Computed values

## BaSrRuCdO6 (Cm)
v2-sregTM results
density of states within about 0.4 eV of the Fermi level: 0.361 states/eV per atom
spin polarisation near the Fermi level: 95.12 %
largest spin moment on one atom: 1.324 μB

## hexagonal BiCa (P6$_3$/mmc, #194), +1.6% isotropic strain within the (0001) plane
HSE results
volume: 35.9 Å³/atom

## hexagonal YBa (P-6m2, #187)
GGA-PBEsol results
volume: 39.0 Å³/atom

## tetragonal Al$_4$Nb$_2$Y (I4/mmm, #139)
MACE-MPA-0 (machine-learned potential) results
remark: without LO-TO splitting
top optical phonon: 304 cm-1

## tetragonal Al$_2$GaInSb$_4$ (P-4m2, #115)
GGA-PBEsol results
elastic constant C13: 38.07 GPa
elastic constant C33: 74.74 GPa
elastic constant C44: 33.88 GPa
Poisson's ratio (Hill average): 0.274
Vickers hardness (empirical estimate): 4.054 GPa
longitudinal speed of sound in a polycrystal: 4.173 km/s

## V3PdCu (Fmm2)
vdW-DF2 results
density of states within about 0.4 eV of the Fermi level: 1.012 states/eV per atom

## CdAl4As4Te (R3m)
HSE results
calculated smallest direct gap: 1.562 eV
hole mass (harmonic mean over directions): 0.376 m_e

## orthorhombic Al$_4$GaNAs$_4$ (Imm2, #44), 6 GPa
GGA-PBEsol results
volume: 18.6 Å³/atom

## KLiMgTe2 (I-4m2)
PET-MAD-S 1.6+D3(BJ) (machine-learned potential) results
remark: without LO-TO splitting
top optical phonon: 322 cm-1

## monoclinic GaMnP$_2$O$_8$ (C2, #5)
BEEF-vdW results
net moment: 0.33 μB/atom

## monoclinic Cu$_3$TaTi$_2$ (P2/m, #10), lattice fixed to that of Ti$_2$TaAl$_3$
r²SCAN results
density of states within about 0.2 eV of the Fermi level: 1.148 states/eV per atom
Drude plasma energy (mean over directions): 5.144 eV
resistivity times mean free path, ρλ (mean over directions): 7.548 10⁻¹⁶ Ω m²

## Rb2CdHgSb2 (P-6m2)
GGA-PBEsol results
shear modulus (Hill average): 14.36 GPa
Young's modulus (Hill average): 35.75 GPa
elastic constant C11: 68.94 GPa
elastic constant C12: 29.23 GPa
elastic constant C13: 7.55 GPa
elastic constant C33: 23.20 GPa

## tetragonal TaZr$_3$Si$_4$Te$_4$ (I4mm, #107)
r2SCAN+rVV10 results
density of states within about 0.4 eV of the Fermi level: 0.274 states/eV per atom

## tetragonal Pb$_2$Si$_3$C$_4$Ge (I-4m2, #119), lattice fixed to that of Sn$_2$Si$_3$C$_4$Ge
GGA-PBEsol results
lowest optical phonon at the zone centre (negative if imaginary): 63.10 cm⁻¹

## orthorhombic HfNa$_2$Cs$_2$Te$_4$ (C222, #21)
PET-OMat-S (machine-learned potential) results
energy of formation: -1.01 eV/atom

## trigonal Ga$_5$InN$_5$As (P3m1, #156)
GGA-PBEsol results
remark: without LO-TO splitting
top optical phonon: 654 cm-1